DFT results

tetragonal PbSnZn<sub>2</sub>Te<sub>4</sub> (space group I-4, #82) | DFT-PBEsol | mean electron effective mass 0.44 m_e
monoclinic Sc<sub>4</sub>CN (space group P2/m, #10) | HISS | density of states within about 0.2 eV of the Fermi level 0.478 states/eV per atom